[HSE06 on r2SCAN geometries] amorphous InGaZnO4, O atom (bonded to 2 In and 2 Zn; 2.75 Å from the defect) at an O vacancy holding two H (charge 0; as two H on metals; the missing O was bonded to 3 In and 1 Zn; nearest metals In at 2.1 Å, In at 2.3 Å, Zn at 2.3 Å, In at 2.4 Å and Zn at 2.9 Å) (remark: such values missed their lab check; a learned potential made the glass; includes a lasting rearrangement of the glass): quadrupole coupling C_Q of ¹⁷O = -4.23 MHz